Computed values

## InAl2 in P-3m1
GGA-PBEsol results
E_f: 0.14 eV/atom